First-principles data

GeNi (#129) | DFT (PBEsol) | wavenumber of the lowest-lying optical phonon at the Brillouin zone centre (negative if imaginary): 125.4 cm⁻¹
Al5RhRu4 (#83) | DFT (r2SCAN) | lattice parameter along the a axis: 6.673 angstrom | lattice parameter c: 2.973 angstrom | density ρ: 8.053 g/cm3 | average nearest-neighbor distance: 2.577 angstrom
Ag2CaSe2 (#139) | hybrid DFT (HSE06) | density ρ: 6.101 g/cm3 | average nearest-neighbor distance: 2.880 angstrom | lattice parameter along the a axis: 3.980 angstrom | lattice parameter c: 14.22 angstrom | Ca-site bond length averaged over the 8 nearest neighbours: 3.237 angstrom
BaPt (#194) | r2SCAN+rVV10 | formation energy: -0.9 eV/atom